Calculated properties

Compound & Symmetry & System & Functional & κ_l,avg (grain size 20 nm, 300 K, MLIP-BTE) [W m⁻¹ K⁻¹] \\
\hline
LaBO3 (lanthanum borate) & Pnma & temperature: 300, grain: 20 & Boltzmann equation in PET-MAD, on a structure that the potential relaxed and DFT didn't & 2.06 \\
BeSiN2 (beryllium silicon nitride) & P-4m2 & temperature: 300, grain: 20 & Boltzmann equation in PET-MAD, on a structure that the potential relaxed and DFT didn't & 38.06 \\
Ga3 N3 O1 Zn1 & P3m1 & temperature: 300, grain: 20 & Boltzmann equation in PET-MAD, on a structure that the potential relaxed and DFT didn't & 11.54 \\
Al1 Ga1 O3 & P6_3/mmc & temperature: 300, grain: 20 & Boltzmann equation in PET-MAD, on a structure that the potential relaxed and DFT didn't & 6.22 \\
InN (indium nitride) & F-43m & temperature: 300, grain: 20 & Boltzmann equation in PET-MAD, on a structure that the potential relaxed and DFT didn't & 14.16 \\
CaO (calcium oxide) & Fm-3m & temperature: 300, grain: 20 & Boltzmann equation in PET-MAD, on a structure that the potential relaxed and DFT didn't & 10.10 \\
Al1 Ca2 Mg2 N3 O1 & P3m1 & temperature: 300, grain: 20 & Boltzmann equation in PET-MAD, on a structure that the potential relaxed and DFT didn't & 5.87 \\